Calculated properties

1. cubic PtTaRu2 (Fm-3m), in the TiTaRu2 lattice: DFT-PBEsol DOS within ~0.2 eV of E_F 1.289 states/eV per atom, avg. Fermi velocity v_F 3.061 10⁵ m/s
2. tetragonal WReO6 (P4/mmm): LAK DOS within ~0.2 eV of E_F 0.172 states/eV per atom